Computed values

Crystal; Symmetry; Functional; Lightness in the CIE L*a*b* color space; a* (CIELAB colour); CIE 1976 b* coordinate; Chroma C*
TbZn2; No. 74; r²SCAN; 78; 2; 10; 11
Pd2PtGe2; No. 36; r²SCAN; 79; 0.00; 7; 7
CuAg2Zn; No. 44; r²SCAN; 95; -5; 18; 19
BaNi2In; P63/mmc; r²SCAN; 76; 0.00; -4; 4
Nb3BP; Cmcm; r²SCAN; 77; 0.00; 3; 3
Sc2RuGe; No. 123; r²SCAN; 78; 1; 4; 5
TaNb3Ga2C2; No. 156; r²SCAN; 74; 0.00; -1; 1
MgCu2Zn9; P6/mmm; r²SCAN; 88; 2; -3; 3
Sr3Pd2Al9; No. 71; r²SCAN; 80; 1; 1; 2
Ca2Ru2Si2B; C2/m; r²SCAN; 71; 5; -3; 6
Ca3Cu6Al2; No. 229; r²SCAN; 82; 2; 12; 13
Mo4GaSiC2; P-6m2; r²SCAN; 80; 2; 11; 11